Crystal & Case & Functional & Remark & Result \\
\hline
freestanding ZrO2 membrane with (101) faces and 8 cation layers, derived from the polar oIII polymorph (Pca2_1) & polar along c, added NH2⁻/H⁺ ion pairs at 1 per 37 Å² cell, anion on the positive face and cation on the negative & HSE06 on r²SCAN+rVV10 geometries & not checked against measurements; sensitive to the arrangement of H; the k-mesh can miss a band edge & ionization energy at the positive polar face 6.78 eV; ionization potential (IP) of the negative polar face 6.53 eV; E_vac − E_CBM at the positive polar face 1.87 eV; electron affinity of the negative polar surface 1.63 eV; calculated E_gap (counting any surface states) 4.91 eV \\
a free-standing (101) film of 8 cation layers cut from polar orthorhombic (Pca21) HfO2 & polar axis c, with 1 × (O replaced by N on the positive face and O replaced by F on the negative face) per 36 Å² cell & r²SCAN+rVV10 & the same calculation in HSE06 missed its lab check; the k-mesh can miss a band edge & ionization energy (IE) from the bulk VBM at the face with positive polarization charge 6.86 eV; ionization energy from the bulk VBM at the negative polar surface 7.59 eV \\